First-principles data

Compound & Symmetry & Functional & Result \\
\hline
Pt2CuZn3 & P-3m1 & r²SCAN & imaginary part of the interband dielectric function at 0.5 eV 153; imaginary part of the interband dielectric function at 0.75 eV 65; imaginary part of the interband dielectric function at 1 eV 29; imaginary part of the interband dielectric function at 1.25 eV 15; imaginary part of the interband dielectric function at 1.5 eV 7.5; imaginary part of the interband dielectric function at 2 eV 6.3 \\
rhombohedral NiTeF$_{2}$ & R$\bar{3}$m & r2SCAN+U+rVV10 & Ni–F nearest-neighbor distance 2.03 Å; smallest tellurium–tellurium separation d$_{min}$ 3.10 Å \\
TiNbC & R-3m & r²SCAN & resistivity–mean free path product along the worst axis 21.5 ×10⁻¹⁶ Ω m² \\
monoclinic CaZnP$_{2}$O$_{7}$ & P2$_{1}$/c & r²SCAN & hole mass along the b-axis 5.6 m_e; m* of holes at 22° from the a-axis 12 m_e; hole mass 21° off [101] 37 m_e \\